Relaxed structures from a DFT study of a neutral Te atom on Si's site in clean Si(001)-2×1

They can include metastable forms and reference structures, such as a clean host or a free molecule. Learned potentials proposed many of the starting structures, and made any amorphous part.

A slab (H32Si223Te), relaxed in r2SCAN+rVV10 with the first 64 atoms held:
256
Lattice="15.3748 0 0 0 15.3748 0 0 0 32.5" pbc="T T F"
H 1.133 1.922 6
H 2.711 1.922 6
H 4.977 1.922 6
H 6.554 1.922 6
H 8.82 1.922 6
H 10.398 1.922 6
H 12.664 1.922 6
H 14.242 1.922 6
H 1.133 5.766 6
H 2.711 5.766 6
H 4.977 5.766 6
H 6.554 5.766 6
H 8.82 5.766 6
H 10.398 5.766 6
H 12.664 5.766 6
H 14.242 5.766 6
H 1.133 9.609 6
H 2.711 9.609 6
H 4.977 9.609 6
H 6.554 9.609 6
H 8.82 9.609 6
H 10.398 9.609 6
H 12.664 9.609 6
H 14.242 9.609 6
H 1.133 13.453 6
H 2.711 13.453 6
H 4.977 13.453 6
H 6.554 13.453 6
H 8.82 13.453 6
H 10.398 13.453 6
H 12.664 13.453 6
H 14.242 13.453 6
Si 0 1.922 6.968
Si 3.844 1.922 6.968
Si 7.687 1.922 6.968
Si 11.531 1.922 6.968
Si 0 5.766 6.968
Si 3.844 5.766 6.968
Si 7.687 5.766 6.968
Si 11.531 5.766 6.968
Si 0 9.609 6.968
Si 3.844 9.609 6.968
Si 7.687 9.609 6.968
Si 11.531 9.609 6.968
Si 0 13.453 6.968
Si 3.844 13.453 6.968
Si 7.687 13.453 6.968
Si 11.531 13.453 6.968
Si 0 0 8.327
Si 3.844 0 8.327
Si 7.687 0 8.327
Si 11.531 0 8.327
Si 0 3.844 8.327
Si 3.844 3.844 8.327
Si 7.687 3.844 8.327
Si 11.531 3.844 8.327
Si 0 7.687 8.327
Si 3.844 7.687 8.327
Si 7.687 7.687 8.327
Si 11.531 7.687 8.327
Si 0 11.531 8.327
Si 3.844 11.531 8.327
Si 7.687 11.531 8.327
Si 11.531 11.531 8.327
Si 1.922 0.001 9.68
Si 5.766 0 9.688
Si 9.61 0 9.68
Si 13.453 0 9.688
Si 1.922 3.843 9.681
Si 5.765 3.844 9.688
Si 9.609 3.843 9.681
Si 13.453 3.844 9.688
Si 1.922 7.688 9.681
Si 5.766 7.688 9.688
Si 9.61 7.688 9.681
Si 13.453 7.687 9.688
Si 1.922 11.53 9.68
Si 5.765 11.531 9.688
Si 9.609 11.531 9.68
Si 13.453 11.531 9.688
Si 1.922 1.922 11.037
Si 5.765 1.922 11.05
Si 9.609 1.922 11.036
Si 1.922 5.766 11.035
Si 5.765 5.766 11.05
Si 9.609 5.766 11.035
Si 13.454 5.765 11.05
Si 1.922 9.609 11.037
Si 5.765 9.609 11.05
Si 9.609 9.609 11.036
Si 13.453 9.609 11.05
Si 1.922 13.453 11.032
Si 5.765 13.453 11.049
Si 9.609 13.453 11.035
Si 13.454 13.453 11.049
Si 13.454 1.922 11.05
Si 0.008 1.921 12.403
Si 3.836 1.922 12.403
Si 7.695 1.92 12.401
Si 11.523 1.921 12.401
Si 0.009 5.765 12.402
Si 3.835 5.766 12.402
Si 7.695 5.766 12.401
Si 11.523 5.765 12.401
Si 0.008 9.609 12.403
Si 3.836 9.61 12.403
Si 7.695 9.61 12.401
Si 11.523 9.611 12.401
Si 0.011 13.452 12.398
Si 3.833 13.454 12.398
Si 7.696 13.453 12.4
Si 11.523 13.453 12.4
Si 11.516 -0.001 13.76
Si 0.016 3.844 13.762
Si 3.832 3.845 13.762
Si 7.702 3.843 13.759
Si 11.523 3.843 13.76
Si 0.011 7.686 13.762
Si 3.827 7.687 13.762
Si 7.695 7.688 13.76
Si 11.516 7.688 13.759
Si 0.017 11.533 13.76
Si 3.829 11.534 13.759
Si 7.702 11.532 13.76
Si 11.522 11.533 13.761
Si 0.014 15.372 13.759
Si 3.826 15.373 13.76
Si 7.697 15.373 13.761
Si 1.92 0 15.15
Si 1.925 3.844 15.15
Si 5.769 3.844 15.092
Si 9.613 3.84 15.143
Si 13.457 3.842 15.095
Si 1.919 7.687 15.15
Si 5.761 7.689 15.095
Si 9.605 7.691 15.143
Si 13.449 7.688 15.092
Si 1.924 11.531 15.15
Si 5.765 11.54 15.088
Si 9.612 11.535 15.146
Si 13.459 11.538 15.091
Si 5.76 15.368 15.091
Si 9.606 15.37 15.146
Si 13.453 15.366 15.088
Si 5.757 1.918 16.433
Si 13.466 1.911 16.432
Si 5.762 5.764 16.443
Si 13.456 5.767 16.443
Si 5.752 9.62 16.432
Si 13.461 9.614 16.433
Si 5.766 13.452 16.448
Si 13.452 13.453 16.448
Si 1.924 1.923 16.521
Si 9.611 1.919 16.514
Si 1.922 5.766 16.521
Si 9.609 5.766 16.508
Si 1.92 9.608 16.521
Si 9.608 9.612 16.513
Si 1.922 13.453 16.52
Si 9.609 13.453 16.523
Si 3.885 1.921 17.843
Si 7.641 1.901 17.824
Si 11.583 1.894 17.82
Si 15.338 1.917 17.842
Si 3.883 5.765 17.844
Si 7.654 5.763 17.833
Si 11.564 5.768 17.833
Si 15.335 5.766 17.844
Si 3.88 9.614 17.842
Si 7.635 9.637 17.82
Si 11.578 9.63 17.824
Si 15.334 9.61 17.843
Si 3.882 13.451 17.842
Si 7.65 13.453 17.847
Si 11.568 13.453 17.847
Si 15.337 13.455 17.842
Si 3.922 -0.001 19.2
Si 7.651 -0.001 19.209
Si 15.34 -0.001 19.205
Si 3.884 3.845 19.204
Si 7.581 3.827 19.178
Si 11.619 3.825 19.161
Si 15.3 3.843 19.199
Si 3.918 7.689 19.199
Si 7.599 7.706 19.161
Si 11.637 7.704 19.178
Si 15.334 7.686 19.204
Si 3.878 11.532 19.205
Si 7.616 11.535 19.216
Si 11.568 11.532 19.209
Si 15.297 11.533 19.2
Si 11.602 15.371 19.216
Si 9.608 3.605 20.311
Si 9.61 7.926 20.311
Si 1.95 -0.001 20.444
Si 1.899 3.84 20.443
Si 1.944 7.692 20.443
Si 1.893 11.533 20.444
Si 9.592 11.548 20.464
Si 9.626 15.358 20.464
Si 5.74 3.833 20.694
Si 13.434 3.836 20.687
Si 5.784 7.695 20.687
Si 13.479 7.698 20.694
Si 5.737 11.535 20.681
Si 13.429 11.536 20.675
Si 5.789 15.37 20.675
Si 13.482 15.371 20.68
Te 9.61 5.765 21.702
Si 1.925 1.92 21.774
Si 9.616 1.858 21.845
Si 1.921 5.766 21.764
Si 1.918 9.611 21.774
Si 9.602 9.672 21.845
Si 1.922 13.453 21.777
Si 9.609 13.453 21.8
Si 5.762 1.907 22.086
Si 13.46 1.917 22.085
Si 5.748 5.769 22.083
Si 13.471 5.762 22.082
Si 5.758 9.614 22.085
Si 13.457 9.624 22.085
Si 5.764 13.455 22.081
Si 13.455 13.451 22.081
Si 3.73 1.811 23.32
Si 11.443 1.825 23.339
Si 0.119 2.026 23.315
Si 7.782 2.002 23.332
Si 0.128 5.657 23.319
Si 3.715 5.874 23.318
Si 3.724 9.504 23.315
Si 11.436 9.53 23.331
Si 0.113 9.72 23.32
Si 7.775 9.707 23.339
Si 0.111 13.345 23.317
Si 7.791 13.35 23.315
Si 3.733 13.561 23.316
Si 11.428 13.556 23.315
Si 7.685 5.683 23.496
Si 11.534 5.847 23.496
Si 2.853 11.535 24.049
Si 10.547 11.546 24.037
Si 0.991 15.37 24.049
Si 8.671 15.36 24.037
Si 2.855 3.838 24.053
Si 10.572 3.816 24.116
Si 0.987 7.692 24.054
Si 8.649 7.715 24.114
Si 0.635 3.839 24.775
Si 8.336 3.807 24.793
Si 3.207 7.692 24.774
Si 10.884 7.724 24.791
Si 0.635 11.533 24.775
Si 8.335 11.538 24.753
Si 3.209 15.372 24.774
Si 10.883 15.369 24.752

A slab (H32Si223Te), relaxed in r2SCAN+rVV10 with the first 64 atoms held:
256
Lattice="15.3748 0 0 0 15.3748 0 0 0 32.5" pbc="T T F"
H 1.133 1.922 6
H 2.711 1.922 6
H 4.977 1.922 6
H 6.554 1.922 6
H 8.82 1.922 6
H 10.398 1.922 6
H 12.664 1.922 6
H 14.242 1.922 6
H 1.133 5.766 6
H 2.711 5.766 6
H 4.977 5.766 6
H 6.554 5.766 6
H 8.82 5.766 6
H 10.398 5.766 6
H 12.664 5.766 6
H 14.242 5.766 6
H 1.133 9.609 6
H 2.711 9.609 6
H 4.977 9.609 6
H 6.554 9.609 6
H 8.82 9.609 6
H 10.398 9.609 6
H 12.664 9.609 6
H 14.242 9.609 6
H 1.133 13.453 6
H 2.711 13.453 6
H 4.977 13.453 6
H 6.554 13.453 6
H 8.82 13.453 6
H 10.398 13.453 6
H 12.664 13.453 6
H 14.242 13.453 6
Si 0 1.922 6.968
Si 3.844 1.922 6.968
Si 7.687 1.922 6.968
Si 11.531 1.922 6.968
Si 0 5.766 6.968
Si 3.844 5.766 6.968
Si 7.687 5.766 6.968
Si 11.531 5.766 6.968
Si 0 9.609 6.968
Si 3.844 9.609 6.968
Si 7.687 9.609 6.968
Si 11.531 9.609 6.968
Si 0 13.453 6.968
Si 3.844 13.453 6.968
Si 7.687 13.453 6.968
Si 11.531 13.453 6.968
Si 0 0 8.327
Si 3.844 0 8.327
Si 7.687 0 8.327
Si 11.531 0 8.327
Si 0 3.844 8.327
Si 3.844 3.844 8.327
Si 7.687 3.844 8.327
Si 11.531 3.844 8.327
Si 0 7.687 8.327
Si 3.844 7.687 8.327
Si 7.687 7.687 8.327
Si 11.531 7.687 8.327
Si 0 11.531 8.327
Si 3.844 11.531 8.327
Si 7.687 11.531 8.327
Si 11.531 11.531 8.327
Si 1.922 0.001 9.68
Si 5.765 0 9.688
Si 9.609 0 9.68
Si 13.453 0 9.688
Si 1.922 3.844 9.681
Si 5.766 3.843 9.688
Si 9.61 3.843 9.681
Si 13.453 3.844 9.688
Si 1.922 7.688 9.681
Si 5.765 7.688 9.688
Si 9.609 7.688 9.681
Si 13.453 7.688 9.688
Si 1.922 11.53 9.68
Si 5.766 11.531 9.688
Si 9.609 11.531 9.68
Si 13.453 11.531 9.688
Si 1.922 1.922 11.037
Si 9.609 1.922 11.036
Si 1.922 5.766 11.035
Si 5.765 5.765 11.05
Si 9.609 5.766 11.035
Si 13.453 5.766 11.05
Si 1.922 9.609 11.037
Si 9.609 9.609 11.036
Si 1.922 13.453 11.032
Si 5.765 13.453 11.049
Si 9.609 13.453 11.035
Si 13.454 13.453 11.049
Si 5.765 1.922 11.05
Si 13.453 1.922 11.05
Si 5.765 9.609 11.05
Si 13.454 9.609 11.05
Si 0.008 1.922 12.403
Si 3.836 1.922 12.403
Si 7.695 1.92 12.401
Si 11.523 1.92 12.402
Si 0.009 5.766 12.401
Si 3.835 5.766 12.401
Si 7.696 5.765 12.401
Si 11.523 5.766 12.401
Si 0.008 9.609 12.403
Si 3.836 9.609 12.403
Si 7.695 9.611 12.402
Si 11.523 9.611 12.401
Si 0.011 13.453 12.399
Si 3.833 13.453 12.398
Si 7.696 13.452 12.4
Si 11.523 13.453 12.4
Si 11.522 -0.001 13.761
Si 0.011 3.845 13.761
Si 3.827 3.845 13.762
Si 7.695 3.843 13.76
Si 11.517 3.844 13.759
Si 0.016 7.686 13.762
Si 3.832 7.686 13.761
Si 7.702 7.687 13.759
Si 11.523 7.688 13.76
Si 0.014 11.534 13.759
Si 3.826 11.533 13.76
Si 7.697 11.532 13.761
Si 11.516 11.533 13.76
Si 0.017 15.373 13.76
Si 3.829 15.372 13.759
Si 7.702 15.373 13.76
Si 1.924 0 15.15
Si 1.919 3.844 15.15
Si 5.762 3.843 15.095
Si 9.605 3.84 15.143
Si 13.449 3.843 15.092
Si 1.925 7.687 15.149
Si 5.769 7.688 15.092
Si 9.613 7.691 15.143
Si 13.457 7.689 15.095
Si 1.92 11.531 15.15
Si 5.76 11.538 15.091
Si 9.606 11.536 15.146
Si 13.453 11.54 15.088
Si 5.765 15.366 15.087
Si 9.612 15.37 15.146
Si 13.459 15.368 15.092
Si 5.752 1.912 16.431
Si 13.462 1.917 16.433
Si 5.762 5.767 16.443
Si 13.456 5.764 16.444
Si 5.757 9.614 16.432
Si 13.466 9.619 16.431
Si 5.766 13.454 16.449
Si 13.452 13.452 16.449
Si 1.92 1.923 16.521
Si 9.608 1.919 16.514
Si 1.921 5.766 16.52
Si 9.61 5.765 16.508
Si 1.923 9.608 16.521
Si 9.611 9.612 16.514
Si 1.921 13.453 16.52
Si 9.61 13.453 16.523
Si 3.881 1.918 17.842
Si 7.635 1.894 17.82
Si 11.578 1.901 17.824
Si 15.333 1.921 17.843
Si 3.883 5.766 17.844
Si 7.654 5.768 17.833
Si 11.565 5.763 17.833
Si 15.336 5.765 17.844
Si 3.885 9.61 17.842
Si 7.64 9.629 17.823
Si 11.584 9.637 17.82
Si 15.338 9.613 17.843
Si 3.881 13.456 17.842
Si 7.65 13.453 17.847
Si 11.568 13.453 17.848
Si 15.337 13.45 17.843
Si 3.878 0 19.205
Si 11.568 -0.001 19.209
Si 3.918 3.843 19.199
Si 7.6 3.825 19.161
Si 11.637 3.827 19.178
Si 15.334 3.844 19.204
Si 3.884 7.687 19.203
Si 7.583 7.704 19.178
Si 11.62 7.706 19.161
Si 15.3 7.688 19.2
Si 3.921 11.533 19.199
Si 7.652 11.532 19.208
Si 11.603 11.535 19.216
Si 15.34 11.531 19.207
Si 7.617 15.371 19.216
Si 15.296 15.373 19.2
Si 9.611 3.606 20.311
Si 9.609 7.924 20.312
Si 1.892 0 20.444
Si 1.943 3.84 20.443
Si 1.9 7.692 20.442
Si 1.951 11.532 20.445
Si 9.626 11.546 20.464
Si 9.592 15.359 20.465
Si 5.784 3.835 20.687
Si 13.479 3.833 20.694
Si 5.74 7.698 20.693
Si 13.435 7.697 20.688
Si 5.789 11.535 20.673
Si 13.481 11.534 20.682
Si 5.737 15.373 20.68
Si 13.429 15.37 20.675
Te 9.609 5.765 21.703
Si 1.919 1.921 21.776
Si 9.603 1.859 21.847
Si 1.922 5.766 21.761
Si 1.926 9.61 21.777
Si 9.615 9.672 21.847
Si 1.923 13.454 21.776
Si 9.608 13.452 21.797
Si 5.758 1.917 22.085
Si 13.458 1.907 22.085
Si 5.748 5.762 22.082
Si 13.471 5.769 22.083
Si 5.761 9.624 22.083
Si 13.459 9.614 22.087
Si 5.764 13.451 22.078
Si 13.454 13.455 22.082
Si 0.113 1.807 23.323
Si 7.776 1.826 23.339
Si 3.726 2.029 23.317
Si 11.439 2.004 23.333
Si 3.715 5.661 23.317
Si 0.129 5.87 23.317
Si 0.118 9.502 23.317
Si 7.78 9.526 23.332
Si 3.733 9.723 23.323
Si 11.442 9.707 23.339
Si 3.733 13.35 23.315
Si 11.425 13.35 23.314
Si 0.112 13.558 23.315
Si 7.791 13.554 23.314
Si 11.534 5.687 23.497
Si 7.684 5.843 23.497
Si 0.994 11.532 24.047
Si 8.665 11.542 24.039
Si 10.55 15.363 24.037
Si 2.854 -0.001 24.052
Si 0.987 3.834 24.055
Si 8.649 3.814 24.12
Si 2.857 7.698 24.057
Si 10.569 7.717 24.118
Si 8.337 15.367 24.748
Si 3.207 3.844 24.774
Si 10.889 3.812 24.794
Si 0.636 7.687 24.774
Si 8.33 7.719 24.792
Si 3.211 11.539 24.773
Si 10.878 11.539 24.751
Si 0.635 15.367 24.775

A slab (H32Si223Te), relaxed in r2SCAN+rVV10 with the first 64 atoms held:
256
Lattice="15.3748 0 0 0 15.3748 0 0 0 32.5" pbc="T T F"
H 1.133 1.922 6
H 2.711 1.922 6
H 4.977 1.922 6
H 6.554 1.922 6
H 8.82 1.922 6
H 10.398 1.922 6
H 12.664 1.922 6
H 14.242 1.922 6
H 1.133 5.766 6
H 2.711 5.766 6
H 4.977 5.766 6
H 6.554 5.766 6
H 8.82 5.766 6
H 10.398 5.766 6
H 12.664 5.766 6
H 14.242 5.766 6
H 1.133 9.609 6
H 2.711 9.609 6
H 4.977 9.609 6
H 6.554 9.609 6
H 8.82 9.609 6
H 10.398 9.609 6
H 12.664 9.609 6
H 14.242 9.609 6
H 1.133 13.453 6
H 2.711 13.453 6
H 4.977 13.453 6
H 6.554 13.453 6
H 8.82 13.453 6
H 10.398 13.453 6
H 12.664 13.453 6
H 14.242 13.453 6
Si 0 1.922 6.968
Si 3.844 1.922 6.968
Si 7.687 1.922 6.968
Si 11.531 1.922 6.968
Si 0 5.766 6.968
Si 3.844 5.766 6.968
Si 7.687 5.766 6.968
Si 11.531 5.766 6.968
Si 0 9.609 6.968
Si 3.844 9.609 6.968
Si 7.687 9.609 6.968
Si 11.531 9.609 6.968
Si 0 13.453 6.968
Si 3.844 13.453 6.968
Si 7.687 13.453 6.968
Si 11.531 13.453 6.968
Si 0 0 8.327
Si 3.844 0 8.327
Si 7.687 0 8.327
Si 11.531 0 8.327
Si 0 3.844 8.327
Si 3.844 3.844 8.327
Si 7.687 3.844 8.327
Si 11.531 3.844 8.327
Si 0 7.687 8.327
Si 3.844 7.687 8.327
Si 7.687 7.687 8.327
Si 11.531 7.687 8.327
Si 0 11.531 8.327
Si 3.844 11.531 8.327
Si 7.687 11.531 8.327
Si 11.531 11.531 8.327
Si 1.922 0.001 9.679
Si 5.765 0 9.688
Si 9.609 0 9.68
Si 13.453 0 9.688
Si 1.922 3.843 9.68
Si 5.766 3.843 9.689
Si 9.61 3.843 9.681
Si 13.453 3.843 9.688
Si 1.922 7.688 9.68
Si 5.765 7.688 9.688
Si 9.609 7.688 9.681
Si 13.453 7.688 9.689
Si 1.922 11.53 9.679
Si 5.765 11.531 9.688
Si 9.61 11.531 9.68
Si 13.453 11.531 9.688
Si 1.922 1.922 11.036
Si 9.609 1.922 11.036
Si 1.922 5.766 11.034
Si 5.765 5.766 11.05
Si 9.609 5.766 11.035
Si 13.454 5.766 11.05
Si 1.922 9.609 11.036
Si 9.609 9.61 11.036
Si 1.922 13.453 11.031
Si 9.609 13.453 11.035
Si 5.765 1.921 11.051
Si 13.454 1.922 11.051
Si 5.765 9.609 11.05
Si 13.454 9.61 11.051
Si 5.764 13.453 11.05
Si 13.454 13.453 11.05
Si 0.009 1.921 12.403
Si 3.834 1.921 12.403
Si 7.695 1.92 12.402
Si 11.523 1.92 12.402
Si 0.01 5.765 12.401
Si 3.834 5.766 12.401
Si 7.696 5.765 12.401
Si 11.523 5.766 12.401
Si 0.01 9.61 12.403
Si 3.834 9.61 12.403
Si 7.695 9.611 12.402
Si 11.523 9.611 12.402
Si 0.012 13.453 12.399
Si 3.832 13.453 12.399
Si 7.696 13.452 12.401
Si 11.523 13.453 12.401
Si 11.522 -0.001 13.762
Si 0.013 3.844 13.761
Si 3.825 3.845 13.76
Si 7.695 3.843 13.76
Si 11.516 3.844 13.759
Si 0.019 7.686 13.76
Si 3.831 7.687 13.761
Si 7.703 7.688 13.759
Si 11.524 7.688 13.76
Si 0.016 11.534 13.76
Si 3.824 11.533 13.76
Si 7.696 11.532 13.762
Si 11.516 11.533 13.761
Si 0.02 15.373 13.76
Si 3.828 15.372 13.76
Si 7.703 15.373 13.761
Si 5.758 3.843 15.092
Si 9.605 3.84 15.143
Si 13.451 3.843 15.089
Si 5.768 7.688 15.089
Si 9.614 7.691 15.143
Si 13.46 7.688 15.091
Si 5.757 11.538 15.091
Si 9.605 11.535 15.147
Si 13.454 11.539 15.086
Si 5.765 15.367 15.087
Si 9.613 15.371 15.147
Si 13.461 15.368 15.09
Si 1.925 0 15.154
Si 1.918 3.844 15.152
Si 1.925 7.687 15.152
Si 1.92 11.531 15.153
Si 5.751 1.914 16.429
Si 13.464 1.918 16.43
Si 5.759 5.767 16.439
Si 13.46 5.764 16.438
Si 5.755 9.614 16.43
Si 13.468 9.617 16.429
Si 5.765 13.455 16.448
Si 13.454 13.451 16.447
Si 1.922 1.924 16.526
Si 9.607 1.92 16.515
Si 1.922 5.765 16.524
Si 9.609 5.766 16.508
Si 1.923 9.607 16.526
Si 9.61 9.611 16.515
Si 1.923 13.453 16.525
Si 9.609 13.453 16.524
Si 3.884 1.921 17.847
Si 7.632 1.899 17.819
Si 11.582 1.903 17.821
Si 15.333 1.923 17.845
Si 3.885 5.766 17.847
Si 7.648 5.766 17.827
Si 11.57 5.765 17.827
Si 15.334 5.764 17.847
Si 3.886 9.608 17.846
Si 7.636 9.629 17.822
Si 11.587 9.632 17.818
Si 15.335 9.61 17.846
Si 15.335 13.449 17.846
Si 3.884 13.457 17.847
Si 7.647 13.455 17.846
Si 11.571 13.451 17.845
Si 3.884 0.003 19.213
Si 7.609 0 19.211
Si 11.569 -0.001 19.203
Si 15.292 -0.001 19.2
Si 3.93 3.845 19.206
Si 7.601 3.828 19.163
Si 11.651 3.832 19.17
Si 15.333 3.845 19.21
Si 3.886 7.686 19.211
Si 7.567 7.7 19.171
Si 11.617 7.703 19.162
Si 15.29 7.685 19.205
Si 3.928 11.532 19.202
Si 7.649 11.533 19.206
Si 11.608 11.531 19.21
Si 15.335 11.528 19.211
Si 9.626 3.638 20.293
Si 9.592 7.894 20.292
Si 1.891 0.001 20.44
Si 1.951 3.841 20.44
Si 1.893 7.689 20.44
Si 1.953 11.529 20.439
Si 9.63 11.534 20.449
Si 9.589 15.373 20.447
Si 5.743 0.005 20.691
Si 5.79 3.84 20.7
Si 13.478 3.84 20.702
Si 5.74 7.693 20.704
Si 13.428 7.69 20.699
Si 5.792 11.534 20.68
Si 13.475 11.524 20.689
Si 13.426 15.373 20.677
Te 9.608 5.766 21.719
Si 1.92 1.921 21.777
Si 9.597 1.879 21.828
Si 1.922 5.765 21.768
Si 1.923 9.609 21.777
Si 9.621 9.653 21.829
Si 1.92 13.452 21.771
Si 9.611 13.454 21.775
Si 5.78 1.923 22.107
Si 13.442 1.91 22.091
Si 5.775 5.764 22.109
Si 13.443 5.767 22.108
Si 5.775 9.621 22.094
Si 13.438 9.607 22.105
Si 5.772 13.454 22.086
Si 13.447 13.452 22.08
Si 0.106 1.811 23.321
Si 7.812 1.89 23.348
Si 3.733 2.032 23.321
Si 11.421 2.044 23.345
Si 3.725 5.66 23.319
Si 0.119 5.87 23.318
Si 0.111 9.497 23.321
Si 7.797 9.489 23.346
Si 11.407 9.639 23.348
Si 3.736 9.722 23.322
Si 3.733 13.35 23.314
Si 11.415 13.353 23.315
Si 0.108 13.554 23.314
Si 7.807 13.557 23.314
Si 11.515 5.68 23.546
Si 7.703 5.85 23.547
Si 2.846 0.002 24.05
Si 10.548 0.009 24.057
Si 0.988 3.836 24.06
Si 2.856 7.695 24.06
Si 0.99 11.527 24.056
Si 8.675 11.524 24.053
Si 8.545 3.847 24.423
Si 10.671 7.683 24.422
Si 8.333 0.015 24.724
Si 10.889 11.517 24.719
Si 3.21 3.845 24.777
Si 10.903 3.822 24.845
Si 0.635 7.685 24.777
Si 8.314 7.71 24.845
Si 3.212 11.537 24.774
Si 0.625 15.368 24.771
